Relaxed structures from a DFT study of the reaction RuCl2(CO)3* → RuCl(CO)3* + Cl* on Ru(0001) precovered with 3.9 C2H5 per nm²

They can include metastable forms and reference structures, such as a clean host or a free molecule. Learned potentials proposed many of the starting structures, and made any amorphous part.

A slab (C8H20Ru64), relaxed in rev-vdW-DF2 with the first 32 atoms held:
92
Lattice="10.8425 0 0 -5.4212 9.3898 0 0 0 25" pbc="T T F"
Ru 0 1.565 6
Ru 2.711 1.565 6
Ru 5.421 1.565 6
Ru 8.132 1.565 6
Ru -1.355 3.912 6
Ru 1.355 3.912 6
Ru 4.066 3.912 6
Ru 6.777 3.912 6
Ru -2.711 6.26 6
Ru 0 6.26 6
Ru 2.711 6.26 6
Ru 5.421 6.26 6
Ru -4.066 8.607 6
Ru -1.355 8.607 6
Ru 1.355 8.607 6
Ru 4.066 8.607 6
Ru 1.355 0.783 8.138
Ru 4.066 0.783 8.138
Ru 6.777 0.783 8.138
Ru 9.487 0.783 8.138
Ru 0 3.13 8.138
Ru 2.711 3.13 8.138
Ru 5.421 3.13 8.138
Ru 8.132 3.13 8.138
Ru -1.355 5.477 8.138
Ru 1.355 5.477 8.138
Ru 4.066 5.477 8.138
Ru 6.777 5.477 8.138
Ru -2.711 7.825 8.138
Ru 0 7.825 8.138
Ru 2.711 7.825 8.138
Ru 5.421 7.825 8.138
Ru -1.348 3.929 10.247
Ru 0.019 1.554 10.272
Ru 2.712 1.564 10.255
Ru 5.419 1.58 10.255
Ru 8.139 1.57 10.271
Ru 1.373 3.895 10.271
Ru 4.073 3.894 10.261
Ru 6.771 3.908 10.273
Ru -2.695 6.263 10.276
Ru -0.006 6.266 10.255
Ru 2.721 6.277 10.262
Ru 5.425 6.263 10.279
Ru -4.055 8.609 10.275
Ru -1.343 8.592 10.271
Ru 1.367 8.591 10.271
Ru 4.072 8.611 10.27
Ru 1.357 0.779 12.327
Ru 4.054 0.774 12.336
Ru 6.788 0.755 12.323
Ru 9.504 0.752 12.316
Ru -0.009 3.122 12.336
Ru 8.158 3.155 12.316
Ru 1.372 5.485 12.312
Ru 4.067 5.484 12.32
Ru 6.781 5.511 12.33
Ru -2.724 7.814 12.332
Ru 2.759 7.856 12.325
Ru 5.435 7.863 12.331
Ru 2.699 3.211 12.377
Ru 5.465 3.175 12.397
Ru -1.343 5.456 12.381
Ru -0.011 7.906 12.377
C -1.28 4.111 14.086
C 2.552 4.508 14.111
C -0.025 9.267 14.069
H 4.515 0.627 14.209
H 6.314 0.566 14.213
H -0.427 3.32 14.191
H 8.646 3.439 14.247
H 1.711 5.32 14.18
H 3.466 5.151 14.312
C 5.833 3.318 14.522
H 6.867 5.284 14.52
H 6.667 2.633 14.751
H 4.937 2.874 14.983
C 6.126 4.688 15.12
H 5.237 5.325 15.213
H 1.362 3.136 15.329
C 2.318 3.674 15.385
C -1.152 4.908 15.397
H -0.196 5.446 15.426
H -0.98 7.846 15.417
H 0.799 7.758 15.415
C -0.06 8.443 15.368
H 3.102 2.916 15.513
H -1.955 5.653 15.482
H 6.59 4.613 16.124
H -1.203 4.243 16.278
H 2.309 4.311 16.287
H -0.024 9.101 16.255
